Simulation summary

- AgAlMo2O8 (P2), -4.5% biaxial strain in the (001) plane, other dimensions held: PBE energy relative to the unstrained cell 47.48 meV/atom, mean in-plane stress, positive in tension -16.43 GPa
- BiIn<sub>2</sub>SbTe<sub>6</sub> (R3m, #160): SevenNet-0+D3(BJ) (machine-learned potential) lowest optical phonon at the zone centre (negative if imaginary) 14.45 cm⁻¹
- NbTi<sub>2</sub>VSi<sub>4</sub> (Pmmm, #47): revTPSS (remark: doubtful: it includes the strain energy of another functional's geometry) formation energy -0.5 eV per atom
- ordered ZnSe<sub>0.5</sub>Te<sub>0.5</sub> (Pmn2<sub>1</sub>, #31): r2SCAN formation energy -0.7 eV per atom
- TaNb2TiN4 (R3m), on the lattice of TaNb2VN4: PBEsol density of states within about 0.2 eV of the Fermi level 0.441 states/eV per atom
- PbF4, sheet: r2SCAN+SOC electron affinity 7.5 eV
- kyawthuite (BiSbO<sub>4</sub>) (C2/c, #15): PBE+D3(BJ) mean electron effective mass 0.72 electron masses
- K<sub>2</sub>HF (P4/mmm, #123), +1% biaxial strain in the (110) plane: r2SCAN hole mass (harmonic mean over directions) 1.315 m_e, energy relative to the unstrained cell 0.688 meV/atom, mean in-plane stress, positive in tension 0.535 GPa
- ordered Ga<sub>0.5</sub>Al<sub>0.5</sub>P (R3m, #160), -0.75% biaxial strain in the (11-20) plane: PET-MAD-S 1.6 (machine-learned potential) volume 20 Å³ per atom
- Mg<sub>2</sub>Ag<sub>3</sub>Zn (R-3m, #166): PBE formation energy -0.2 eV per atom
- LaMnO<sub>3</sub> (R-3, #148): PBEsol (remark: not the ground state) largest spin moment on one atom 3.938 μB [measured: LaMnO3 (orthorhombic, Pnma): ordered moment 3.7 μB (for Mn, 4.2 K)]
- half-Heusler ScNiBi (F-43m, #216): PBEsol bulk modulus 101 GPa